Computed values

* Si2=N• dangling bond near the Si3N4/Si(001) interface, 0.1 Å into the amorphous Si3N4 from interface 2: HISS (remark: one site in one model; the glass itself may hold the carrier; the same calculation in HSE06 missed its lab check) thermodynamic charge-state transition energy (0/-1) from the top of the silicon valence band 0.11 eV
* Si DB backed by three Si atoms near the Si(001)/Si2N2O interface, 1.0 Å into the Si from interface 2: hybrid DFT (HSE06) (remark: one site in one model; this method failed its lab check) thermodynamic charge-state transition energy (0/-1) from the top of the silicon valence band 0.93 eV, CTL (0/-1) depth below the Si CBM 0.20 eV, 0/-1 trap level above the valence band edge of amorphous Si2N2O 2.71 eV, trap level (0/-1) below EC of a-Si2N2O 2.30 eV
* Si dangling bond (backed by three Si) near the interface of HfO2/nitrided SiO2 on Si(001), 1.1 Å into the Si from interface 1, the upper (001) face of Si against SiO2: hybrid DFT (HSE06) (remark: one site in one model; this method failed its lab check) thermodynamic charge-state transition energy (0/-1) from the top of the silicon valence band 0.72 eV, CTL (0/-1) depth below the Si CBM 0.40 eV, 0/-1 trap level above the valence band edge of amorphous SiO2 4.48 eV, trap level (0/-1) below EC of a-SiO2 2.99 eV, 0/-1 trap level above the valence band edge of amorphous HfO2 3.79 eV, trap level (0/-1) below EC of a-HfO2 1.77 eV
* an O vacancy near the interface of SiO2 on Si(001) (model 2), 0.2 Å into the amorphous SiO2 from interface 1, at a site bonded to 2 Si: HISS (remark: one site in one model; one charge is only metastable; the same calculation in HSE06 missed its lab check) thermodynamic charge-state transition energy (+1/0) from the top of the silicon valence band -1.86 eV
* nitrogen vacancy near the Si4O5N2/Si(001) interface, 0.4 Å into the amorphous Si4O5N2 from interface 1, at a site bonded to 3 Si: DFT (r2SCAN) (remark: one site in one model; the defect moves or rebonds away from this site; the same calculation in HSE06 missed its lab check) thermodynamic charge-state transition energy (+1/0) from the top of the silicon valence band 0.69 eV
* interstitial H near the interfaces of the Hf0.5Zr0.5O2/SiO2 stack on Si(001), 6.5 Å into the Si from interface 1, the upper (001) face of Si against SiO2, bonded to 2 Si at charge +1, bonded to 1 Si at charge -1: TASK (remark: one site in one model; a metastable level in HSE06; its depth differs with its charge; the same calculation in HSE06 missed its lab check) thermodynamic charge-state transition energy (+1/0) from the top of the silicon valence band 0.71 eV
* interstitial H near the HfO2/Si(001) interface, 0.3 Å into the Si from interface 1, the upper (001) face of Si against HfO2, bonded to 1 O at charge +1, bonded to 2 Hf at charge -1: hybrid DFT (HSE06) (remark: one site in one model; one charge is only metastable; its depth differs with its charge; this method missed its lab check) thermodynamic charge-state transition energy (+1/-1) from the top of the silicon valence band 1.43 eV, CTL (+1/-1) depth below the Si CBM -0.30 eV, +1/-1 trap level above the valence band edge of amorphous HfO2 3.60 eV, trap level (+1/-1) below EC of a-HfO2 1.95 eV